Simulation summary

OH-terminated amorphous InGaZnO4 (6.9 OH nm⁻²), surface Ga atom (bonded to 5 O; 2.7 Å below the adsorbate-free surface's top heavy atom) beside intact adsorbed AlCl3, adsorbate coverage of 0.86 per nm²
functional: PBEsol ΔSCF on r²SCAN+rVV10 geometries
remark: its lab check passed, but had no case like this; one small patch, and a learned potential made the glass; the surface is metastable, as it has a lower form; its calibration, in a metal, may not carry over; a bond of the surface opens
E_B(Ga 2p3/2) (adsorbate-free surface E_vac = 0, calibrated to one experimental line): 1122.03 eV